formula	symmetry	method	remark	energy relative to the composition-weighted average of DyVO₄ and BiVO₄ in their I41/amd forms [meV per atom]
DyBiV₂O₈ (dysprosium bismuth vanadium oxide)	I4̄m2, tetragonal	HSE06	doubtful: it includes the strain energy of another functional's geometry	3.477